Simulation summary

| Compound | Space group | Theory | Result | lab value |
|---|---|---|---|---|
| AuSn | Fm-3m | r²SCAN | theoretical band gap E<sub>g</sub> 0.00 eV | AuSn (B8_1, P63/mmc): band gap 0 eV (a metal, no gap) |
| KCo5Se8 | C2/m | r²SCAN | theoretical band gap E<sub>g</sub> 0.09 eV | - |
| monoclinic TlSr<sub>2</sub>ScBr<sub>8</sub> | P2/m | r2SCAN+rVV10 | E<sub>form</sub> -1.95 eV atom⁻¹ | - |
| Ca2GeO4 | Fddd | r2SCAN shifted to the HSE06 gap | refractive index in the long-wavelength limit 1.74; high-frequency dielectric constant 3.02; refractive index at 589 nm 1.76; optical birefringence (λ → ∞) 0.016; optical anisotropy Δn (589 nm) 0.017; Abbe value 49 | - |
| Zr5Bi3P | P63/mcm | r²SCAN | DOS(E<sub>F</sub>) 0.74 per eV per atom | - |
| tetragonal Cu<sub>15</sub>Zn<sub>4</sub>Si | P4/mmm | r²SCAN | CIE L* 87; redness (a*) 3; yellowness (b*) 17; C*<sub>ab</sub> 18 | - |
| orthorhombic BaCu<sub>2</sub>S<sub>2</sub> | - | r²SCAN | CBM effective mass 0.74 m_e | - |
| orthorhombic AgGeS<sub>2</sub> | Pmn2<sub>1</sub> | r²SCAN | mean atomic volume 21.8 A^3/atom | - |